DFT results

With DFT-PBEsol, we obtain for cubic potassium hexabromostannate (remark: without LO-TO splitting) a highest Γ-point phonon frequency of 214 cm⁻¹.